ScMnFeCoC in Pmmm
functional: PET-OMat-S (machine-learned potential)
energy of mixing from ScMnCo2C and ScMnFe2C in the P4/mmm structure: -6.399 meV/atom

Sc₂Mn₂Fe₃CoC₂ in Fmmm
functional: HSE06
remark: doubtful: it includes the strain energy of another functional's geometry
energy of mixing from ScMnCo2C and ScMnFe2C in the P4/mmm structure: 40.06 meV/atom